Within rev-vdW-DF2, the reaction MoOCl4* → MoCl4* + O* on Mo(110) precovered with 5.3 NH per nm² (1.12 nm² cell) (remark: the layer rearranges into a higher form than its reference, and a lower one may exist) is found to have a Mo–O distance in the transition state, breaking bond of 2.79 angstrom, an abs(ν<sub>imag</sub>) at the TS, rigid slab of 22 cm⁻¹, a q<sub>Bader</sub>(ads) at the TS of -2.39 e and a ZPE correction to E<sub>a</sub>,fwd of 0.00 eV.